Calculated properties

Compound  Case  Functional  Remark  O 1s XPS binding energy shift (initial-state approximation) referenced to the mean of all O sites in the defect-free film [eV]  Initial-state O 1s core-level shift (CLS) from the same atom's binding energy in the pristine structure [eV]
amorphous InGaZnO4  O atom (bonded to 1 In and 2 Ga; 3.62 Å from the defect) at interstitial H (charge +1; as a hydroxyl; nearest metals Ga at 2.4 Å, Zn at 2.6 Å, Ga at 2.6 Å, Ga at 3.1 Å and Zn at 3.1 Å)  r²SCAN  not checked against measurements; a learned potential made the glass; without the cell's charged background, about 0.2 eV higher per unit of positive charge; with the core hole its sign may differ  0.24  0.14